Calculated properties

Formula & Space group & Method & Cell volume per atom [Å³ per atom] \\
\hline
SiSnGe2O8 & Cmmm, No. 65 & PBEsol & 9.7 \\